Calculations on neutral V_Po in hexagonal NiPo (space group P63/mmc) (in the nickel-rich limit, using a cell of 32 atoms) with DFT (r2SCAN) yield a formation energy E_f of 1.6 eV.
With DFT-PBEsol, we obtain for Mn_Ni in cubic TiRuNiAl (space group F-43m) (1 out of 8) a near-Fermi-level density of states (DOS, window half-width ≈ 0.4 eV) of 0.583 states/eV per atom.
Calculations on orthorhombic PtCoRh4Al6 (space group Amm2) with DFT (r2SCAN) (remark: doubtful: it includes the strain energy of another functional's geometry) yield a ΔH_f of -1.0 eV atom⁻¹.
With DFT-PBEsol, we obtain for trigonal WMoCr(11-20) surface (space group P3m1) (t_film = 4.3 Å) a WF of 4.6 eV.
With DFT-PBEsol, we obtain for a thin film exposing the (100) face of BaAgCuSb2 (around 7 Å in thickness, indices relative to the ordered structure's axes, outermost Cu exchanged for Li) a WF of 3.8 eV.
Calculations on neutral V_La in tetragonal Mg6LaIn2 (space group P4/mmm) (36-atom supercell, elemental reference states) with hybrid DFT (HSE06) (remark: doubtful: it includes the strain energy of another functional's geometry) yield a formation energy E_f of 3.5 eV.
Calculations on tetragonal BaCdAsF(100) surface (space group P4/nmm) (t_film = 10.9 Å) with DFT-PBEsol yield an ionisation energy of 3.6 eV.
With hybrid DFT (HSE06), we obtain for orthorhombic La6Sc3Pd2Ir10Sb9 (space group C222) (close dopant pair) (remark: doubtful: it includes the strain energy of another functional's geometry) a defect–defect interaction energy (negative if attractive) of -0.094 eV.